DFT results

formula  system  method  remark  E_TS relative to the separated reactants [eV]  transition-state energy relative to the adsorbed state [eV]
amorphous HfO2 with 6.7 OH per nm²  reaction [C6H5N]H* + Y(MeCp)3 → [C6H5N]Y(MeCp)2* + MeCpH (Y(MeCp)3 = tris(methylcyclopentadienyl)yttrium) at a full inhibitor layer of aniline (bound by aniline + OH* → C6H6N* + H2O; 4.2 per nm²), 1.19 nm² cell  optB88-vdW//r2SCAN+rVV10  not checked against measurements; from a constrained structure, not a true saddle; one patch of a glass that a learned potential made  2.58  3.68